Computed values

a 6-atom Ir cluster on bare MgO(100), lowest heaped or upright form by r²SCAN+rVV10 (remark: the program warned about an electronic state) → closest Ir···Ir contact within the cluster 2.35 Å, minimum distance to surface O atoms 2.16 Å, Q_Bader of the cluster -0.78 e, ms of the cluster (Hirshfeld, net) 0.2 μB, adhesion energy relative to the free cluster frozen in its supported geometry (positive = bound) 5.28 eV
orthorhombic HZO (Cmmm), tungsten interstitial by r²SCAN with HSE06 band edges (remark: a lower state may be missing; a further charge may be stable) → maximum stable charge state 6 e